DFT results

| crystal | system | functional | remark | result |
|---|---|---|---|---|
| a-InGaZnO (In:Ga:Zn = 3:2:1) | O atom (bonded to 4 In; 3.76 Å from the defect) at an O vacancy with two H 2.1 and 4.1 Å away (charge +2; as one H on metal and a hydroxyl; the missing O was bonded to 1 In and 2 Ga; the metals nearest to the vacant site are Ga at 2.4 Å, In at 2.5 Å, Ga at 2.6 Å, In at 3.2 Å and In at 3.3 Å) | HSE06 on r²SCAN geometries | such values missed their lab check; a learned potential made the glass | C_Q(¹⁷O) 3.58 MHz |
| a-InGaZnO (In:Ga:Zn = 2:1:1) | O atom (bonded to 3 In and 1 Zn; 3.45 Å from the defect) at an O vacancy (charge 0; the missing O was bonded to 3 In and 1 Zn; nearest metals Zn at 1.5 Å, In at 2.1 Å, In at 2.1 Å, In at 2.6 Å and In at 3.5 Å) | HSE06 on r²SCAN geometries | such values missed their lab check; a learned potential made the glass; it may ionize in a larger cell | C_Q(¹⁷O) 2.66 MHz |
| amorphous ternary oxide containing indium and zinc in a mole ratio of 1 to 3 | O atom (bonded to 1 In and 3 Zn at 1.95 to 2.28 Å) (the lower in coupling of 2 such), defect-free, quenched sample 5 | HSE06 on r²SCAN geometries | such values missed their lab check; a learned potential made the glass | C_Q(¹⁷O) 2.91 MHz |
| amorphous ternary oxide containing indium and zinc in a mole ratio of 5 to 1 | O atom (bonded to 4 In at 2.16 to 2.39 Å), defect-free, quenched sample 4 | HSE06 on r²SCAN geometries | such values missed their lab check; a learned potential made the glass | C_Q(¹⁷O) 2.96 MHz |
| amorphous ternary oxide containing indium and gallium in a mole ratio of 1 to 5 | O atom (bonded to 1 In and 2 Ga; 2.83 Å from the defect) at an O vacancy with one H 3.2 Å away (charge -1; as H on metal; the missing O was bonded to 3 Ga; the metals nearest to the vacant site are Ga at 1.6 Å, In at 1.8 Å, Ga at 2.1 Å, Ga at 3.1 Å and Ga at 3.4 Å) | LAK on r²SCAN geometries | such values missed their lab check; a learned potential made the glass; metals trap two of the electrons, and in HSE06 such forms are almost never as stable as charge +1 | C_Q(¹⁷O) -5.66 MHz |
| amorphous ternary oxide containing indium and zinc in a mole ratio of 2 to 1 | O atom (bonded to 3 In and 1 Zn; 3.51 Å from the defect) at an O vacancy with one H 2.7 Å away (charge -1; as H on metal; the missing O was bonded to 3 In and 1 Zn; the metals nearest to the vacant site are In at 1.5 Å, In at 2.1 Å, Zn at 2.2 Å, In at 2.4 Å and In at 3.7 Å) | LAK on r²SCAN geometries | such values missed their lab check; a learned potential made the glass; it may ionize in a larger cell; metals trap two of the electrons, and in HSE06 such forms are almost never as stable as charge +1 | C_Q(¹⁷O) -1.16 MHz |
| amorphous ternary oxide containing indium and gallium in a mole ratio of 2 to 1 | O atom (neighbours Ga at 1.90 Å (which has 5 O), In at 2.10 Å (4 O), In at 2.25 Å (6 O); 2.46 Å from the defect) at an O vacancy with one H 4.1 Å away (charge -1; as H on metal; the missing O was bonded to 1 In and 2 Ga; the metals nearest to the vacant site are In at 1.6 Å, In at 1.6 Å, In at 2.9 Å, In at 3.2 Å and Ga at 3.5 Å) | HSE06 on r²SCAN geometries | such values missed their lab check; a learned potential made the glass; metals trap two of the electrons, and in HSE06 such forms are almost never as stable as charge +1 | C_Q(¹⁷O) 4.27 MHz; η (EFG) 0.61 |
| amorphous ternary oxide containing gallium and zinc in a mole ratio of 1 to 1 | O atom (bonded to 1 Ga and 2 Zn; to 1 Ga and 3 Zn without the defect; 2.85 Å from the defect) at an O vacancy holding one H (charge -1; as H on metal; the missing O was bonded to 1 Ga and 2 Zn; nearest metals Zn at 1.5 Å, Zn at 2.1 Å, Ga at 2.7 Å, Ga at 2.9 Å and Ga at 3.4 Å) | DFT-r2SCAN | such values missed their lab check; a learned potential made the glass; metals trap two of the electrons | C_Q(¹⁷O) 4.81 MHz; η (EFG) 0.41 |
| a-InGaZnO (In:Ga:Zn = 2:1:3) | O atom (of a hydroxyl; neighbours Zn at 2.05 Å (which has 4 O), In at 2.16 Å (5 O), In at 2.51 Å (6 O); H at 0.988 Å; 0.99 Å from the defect) at two interstitial H from a split H2 (charge 0; as one H on metal and a hydroxyl; the metals nearest to either H are Zn at 1.7 Å, Zn at 1.8 Å, Zn at 2.2 Å, In at 2.6 Å and In at 2.8 Å) | DFT-r2SCAN | such values missed their lab check; a learned potential made the glass | C_Q(¹⁷O) -4.55 MHz; η (EFG) 0.44 |
| amorphous ternary oxide containing gallium and zinc in a mole ratio of 1 to 2 | O atom (bonded to 1 Ga and 2 Zn; 3.31 Å from the defect) at an O vacancy holding one H (charge -1; as H on metal; the missing O was bonded to 1 Ga and 3 Zn; nearest metals Zn at 1.8 Å, Zn at 1.9 Å, Zn at 1.9 Å, Ga at 2.3 Å and Zn at 3.2 Å) | DFT-r2SCAN | such values missed their lab check; a learned potential made the glass; metals trap two of the electrons, and in HSE06 such forms are almost never as stable as charge +1 | C_Q(¹⁷O) -3.53 MHz; η (EFG) 0.72 |
| amorphous In-Ga-Zn oxide (In:Ga:Zn = 1:3:2) | O atom (bonded to 2 Ga and 1 Zn; 2.73 Å from the defect) at interstitial H (charge -1; as a hydroxyl; nearest metals Ga at 2.4 Å, Zn at 2.4 Å, In at 2.7 Å, Ga at 3.0 Å and Ga at 3.0 Å) | LAK on r²SCAN geometries | such values missed their lab check; a learned potential made the glass; metals trap two of the electrons, and in HSE06 such forms are almost never as stable as charge +1 | C_Q(¹⁷O) -4.28 MHz |
| a-InGaZnO (In:Ga:Zn = 3:1:1) | O atom (bonded to 2 In and 1 Ga; 3.08 Å from the defect) at an O vacancy with one H 2.9 Å away (charge -1; as H on metal; the missing O was bonded to 2 In, 1 Ga and 1 Zn; the metals nearest to the vacant site are Ga at 1.4 Å, In at 2.0 Å, In at 2.2 Å, Zn at 2.4 Å and Ga at 3.2 Å) | HSE06 on r²SCAN geometries | such values missed their lab check; a learned potential made the glass; the structure isn't a minimum in HSE06; it may ionize in a larger cell; metals trap two of the electrons, and in HSE06 such forms are almost never as stable as charge +1 | C_Q(¹⁷O) 5.51 MHz |